DFT results

SrEuBr4 [P2/m] was studied in r²SCAN+rVV10 shifted to the HSE06 gap, where its onset of direct absorption at 1 per μm equals 3.58 eV, its calculated onset above band gap equals 0.13 eV, its onset of direct absorption at 10 per μm equals 7.55 eV, its direct absorption at 589 nm equals 0.00 per μm and its efficiency of an ideal solar cell 0.5 μm thick by direct absorption equals 1.0 %.